{"compound": "Ag3 La4 Zn2", "space_group": "P-3m1, No. 164", "method": "r2SCAN meta-GGA", "heat of formation [eV per atom]": -0.23}
{"compound": "Co14Al", "space_group": "P42/mnm", "method": "r2SCAN meta-GGA", "heat of formation [eV per atom]": 0.02}